| formula | space group | case | theory | remark | result |
|---|---|---|---|---|---|
| tin diselenide (SnSe2) | P6222 | (10-11) surface plane, slab thickness = 10.1 Å | DFT-PBE | doubtful: the cells may differ in a second way, such as a distortion that only some of them made, so their differences needn't come from the stated change | mean NN distance 2.538 Å; film thickness t from the outermost nuclear positions 7.730 Å |
| CsCl | - | (001) film, about 14 Å thick, with Ag for the outermost Cs | DFT-PBEsol | - | mean NN distance 2.783 Å; vertical height h between the lowest and highest atoms 9.606 Å; separation between a replacement atom and the closest atom in the rest of the thin film 2.471 Å |